Q: What does r2SCAN+rVV10 give for a free-standing (101) film of 6 cation layers cut from tetragonal (P42/nmc) HfO2 (indexed on a 3.6 × 3.6 × 5.2 Å cell, bare, doped with 2 La for Hf and 1 O vacancy per 45 Å² cell, dopants in the outermost cation layer) (remark: not checked against measurements; the doped film is only metastable)?
A: The reaction energy for La doping that consumes hexagonal La2O3 and yields monoclinic HfO2 is -1.115 eV per La and the change in vacuum-level offset upon doping (face nearer the dopants minus far face) is -0.52 eV.